Computed values

CCSD(T)//ωB97X-D3(BJ) predicts that H + MoCl5 → HCl + MoCl4 (abstraction, gas phase) (remark: the same calculation in ωB97M-V missed its lab check on transition metals' reaction enthalpies) has an enthalpy of reaction at 298 K of -253.8 kJ/mol. PW6B95-D3(BJ)//ωB97X-D3(BJ) (ωB97X-V for some structures) gives the gas-phase oxidative addition Ru(PhEt) + NH3 → RuH(PhEt)(NH2) (PhEt: ethylbenzene) (remark: the same calculation in ωB97M-V missed its lab check on transition metals' reaction enthalpies) an enthalpy of reaction at 298 K of -158.6 kJ/mol. PW6B95-D3(BJ)//ωB97X-D3(BJ) predicts that the gas-phase ligand exchange Rh(C2H4)2Cp + AlH3 → RhH(C2H4)2 + AlH2Cp (remark: not checked against measurements) has an enthalpy of reaction at 298 K of 73.2 kJ/mol. PBE0-D3(BJ) gives the gas-phase reaction GaMe2(NHMe) → GaHMe2 + HN=CH2 (remark: not checked against measurements) a reaction enthalpy at 298 K of 167.2 kJ/mol and an entropy of reaction, ΔS_rxn (T = 298 K, P = 1 bar) of 156 J/(mol K). ωB97M-V//PBE0-D3(BJ) gives the gas-phase reaction RuCp2 + H2O → RuCp(OH) + CpH (remark: not checked against measurements) a reaction enthalpy at 298 K of 271.8 kJ/mol, a reaction free energy at 298 K and 1 bar of 251 kJ/mol, a reaction free energy at 500 K and 1 bar of 238 kJ/mol and a reaction free energy at 700 K and 1 bar of 225 kJ/mol. PBE0-D3(BJ) predicts that the gas-phase reaction SeH(SMe) → Se + MeSH (remark: not checked against measurements) has a reaction enthalpy at 298 K of 194.9 kJ/mol and an entropy of reaction, ΔS_rxn (T = 298 K, P = 1 bar) of 116 J/(mol K). PBE0-D3(BJ)//ωB97X-D3(BJ) predicts that the gas-phase reaction Al(CH3CH(CH3)O)(CH3)2 + cyclo[OSiH2OSiH2] → Al(OSiH2OSiH2CH3)(CH3CH(CH3)O)(CH3) (second reactant: a molecular model of a siloxane ring of two Si; surface modeled: silica) (remark: not checked against measurements; the new group bends back onto the metal, which a surface may not allow) has an enthalpy of reaction at 298 K of -198.0 kJ/mol. PW6B95-D3(BJ)//ωB97X-D3(BJ) predicts that the exchange reaction HfI4(g) + SiH2Cl2(g) → HfClI3(g) + SiH2ClI(g) (remark: not checked against measurements) has an enthalpy of reaction at 298 K of 3.1 kJ/mol. PW6B95-D3(BJ)//ωB97X-D3(BJ) predicts that the gas-phase insertion Ru(CH3)Cp(CO)2 + SiH2 → Ru(SiH2CH3)Cp(CO)2 (remark: the same calculation in ωB97M-V missed its lab check on transition metals' reaction enthalpies) has an enthalpy of reaction at 298 K of -356.9 kJ/mol. PBE0-D3(BJ) predicts that the gas-phase reaction Bi(OEt)3 → Bi(OH)(OEt)2 + C2H4 (remark: not checked against measurements) has a reaction enthalpy at 298 K of 66.2 kJ/mol and an entropy of reaction, ΔS_rxn (T = 298 K, P = 1 bar) of 160 J/(mol K). PW6B95-D3(BJ)//ωB97X-D3(BJ) predicts that the gas-phase reaction MoO2Br2 + cyclo[CH2SiH2CH2SiH2] → MoO2(CH2SiH2CH2SiH2Br)Br (second reactant: a molecular model of a carbosilane ring of two Si; surface modeled: a low-k organosilicate) (remark: not checked against measurements; the new group bends back onto the metal, which a surface may not allow) has an enthalpy of reaction at 298 K of -66.9 kJ/mol. ωB97M(2)//PBE0-D3(BJ) predicts that the gas-phase reaction MoO2I2 + NH3 → MoO2I(NH2) + HI (remark: not checked against measurements) has a reaction enthalpy at 298 K of 58.2 kJ/mol. CCSD(T)//PBE0-D3(BJ) gives the gas-phase reaction TeBr2 + NH3 → TeBr(NH2) + HBr (remark: not checked against measurements) a reaction enthalpy at 298 K of 53.2 kJ/mol. CCSD(T)//ωB97X-D3(BJ) predicts that the exchange reaction PtCl2(CO)2(g) + Si2H6(g) → PtHCl(CO)2(g) + SiH3SiH2Cl(g) (remark: not checked against measurements) has an enthalpy of reaction at 298 K of -62.2 kJ/mol. PBE0-D3(BJ) predicts that the gas-phase reaction InMe2(vinyl) → InHMe2 + C2H2 (remark: not checked against measurements) has a reaction enthalpy at 298 K of 176.1 kJ/mol and an entropy of reaction, ΔS_rxn (T = 298 K, P = 1 bar) of 133 J/(mol K). rev-vdW-DF2//PBE0-D3(BJ) gives the gas-phase reaction SiH3OCH3 → SiH2OCH3 + H (remark: not checked against measurements) a reaction enthalpy at 298 K of 373.7 kJ/mol. ωB97M-V//PBE0-D3(BJ) gives the gas-phase reaction ZrMe4 + H2O → ZrMe3(OH) + CH4 (remark: not checked against measurements) a reaction enthalpy at 298 K of -189.0 kJ/mol, a reaction free energy at 298 K and 1 bar of -192 kJ/mol, a reaction free energy at 500 K and 1 bar of -193 kJ/mol and a reaction free energy at 700 K and 1 bar of -195 kJ/mol. PBE0-D3(BJ)//ωB97X-D3(BJ) gives the gas-phase reaction CoCp(CO) + SiH3NHSiH3 → CoH(N(SiH3)2)Cp(CO) (second reactant: a molecular model of an imide bridge; surface modeled: silicon nitride) (remark: not checked against measurements) an enthalpy of reaction at 298 K of 33.3 kJ/mol. CCSD(T)//PBE0-D3(BJ) predicts that the gas-phase reaction AsH2(nPr) → AsH + C3H8 (remark: not checked against measurements) has a reaction enthalpy at 298 K of 122.3 kJ/mol. ωB97M-V//PBE0-D3(BJ) predicts that the gas-phase reaction RuCp(allyl)(CO) + NH3 → Ru(allyl)(NH2)(CO) + CpH (remark: not checked against measurements) has a reaction enthalpy at 298 K of 230.0 kJ/mol, a reaction free energy at 298 K and 1 bar of 218 kJ/mol, a reaction free energy at 500 K and 1 bar of 209 kJ/mol and a reaction free energy at 700 K and 1 bar of 200 kJ/mol. CCSD(T)//ωB97X-D3(BJ) predicts that the gas-phase oxidative addition Ir(MeCp) + H2O → IrH(MeCp)(OH) (remark: the same calculation in ωB97M-V missed its lab check on transition metals' reaction enthalpies; strong spin-orbit coupling is left out) has an enthalpy of reaction at 298 K of -287.4 kJ/mol. rev-vdW-DF2//PBE0-D3(BJ) gives the gas-phase reaction CH3CH(CH3)NHCCH → CH3CHCH3 + CHCNH (remark: not checked against measurements) a reaction enthalpy at 298 K of 260.5 kJ/mol. PBE0-D3(BJ)//ωB97X-D3(BJ) predicts that the exchange reaction RhCl3(g) + BH3(g) → RhHCl2(g) + BH2Cl(g) (remark: not checked against measurements; a ground state's spin is unsure) has an enthalpy of reaction at 298 K of -128.1 kJ/mol. PBE0-D3(BJ)//ωB97X-D3(BJ) predicts that the gas-phase reaction CoCp(CO) + SiH(OSiH3)3 → CoH(Si(OSiH3)3)Cp(CO) (second reactant: a molecular model of a hydride; surface modeled: silica) (remark: not checked against measurements; the bond is only partly broken in the product) has an enthalpy of reaction at 298 K of -83.0 kJ/mol. ωB97M-V//ωB97X-D3(BJ) gives the exchange reaction CuCl(g) + SiH(CH3)3(g) → CuH(g) + SiCl(CH3)3(g) (remark: not checked against measurements) an enthalpy of reaction at 298 K of 4.4 kJ/mol, a molar Gibbs energy change on reaction at 100 °C and a pressure of 1 bar of 8.2 kJ/mol, a molar Gibbs energy change on reaction at 200 °C and a pressure of 1 bar of 9.1 kJ/mol, a molar Gibbs energy change on reaction at 300 °C and a pressure of 1 bar of 9.8 kJ/mol and a molar Gibbs energy change on reaction at 400 °C and a pressure of 1 bar of 10.5 kJ/mol. r2SCAN-D4//PBE0-D3(BJ) predicts that the gas-phase reaction AlH2(CH2CHCH2) → AlH2 + CH2CHCH2 (remark: not checked against measurements) has a reaction enthalpy at 298 K of 274.3 kJ/mol. PBE0-D3(BJ) gives the gas-phase reaction SiH3Cl → SiHCl + H2 a reaction enthalpy at 298 K of 206.2 kJ/mol and an entropy of reaction, ΔS_rxn (T = 298 K, P = 1 bar) of 131 J/(mol K). r2SCAN-D4//PBE0-D3(BJ) gives the gas-phase reaction cyclo[C(CH3)CH2CH2CHCHCH] → cyclo[C(CH3)CHCH2CHCHCH] + H (remark: not checked against measurements) a reaction enthalpy at 298 K of 290.9 kJ/mol. PBE0-D3(BJ)//ωB97X-D3(BJ) predicts that the gas-phase insertion AlCl3 + SiH2 → Al(SiH2Cl)Cl2 has an enthalpy of reaction at 298 K of -191.2 kJ/mol. r2SCAN-D4//ωB97X-D3(BJ) predicts that the abstraction reaction SnCl4 + CH3 → SnCl3 + CH3Cl in the gas phase has an enthalpy of reaction at 298 K of 0.0 kJ/mol. ωB97M(2)//PBE0-D3(BJ) predicts that the gas-phase reaction Ir(Me-amd)3 + H2O → Ir(OH)(Me-amd)2 + HMe-amd (Me-amd: N,N'-dimethylacetamidinato) (remark: not checked against measurements) has a reaction enthalpy at 298 K of 120.7 kJ/mol. ωB97M(2)//PBE0-D3(BJ) gives the gas-phase reaction TiCl3(OEt) → TiHCl3 + MeCHO (remark: not checked against measurements) a reaction enthalpy at 298 K of 261.2 kJ/mol.